First-principles data

formula  space group  system  functional  surface energy per unit area [J/m²]
LiZrPtGa (110) surface  F-43m, cubic  4.4 Å thick film  PET-OMAD-S+D3(BJ) (machine-learned potential)  2.25